Computed values

crystal	symmetry	functional	lowest zone-center optical phonon frequency (negative if imaginary) [cm⁻¹]
VZr2Si2Ge	Cmmm, No. 65	DFT-PBEsol	-41.37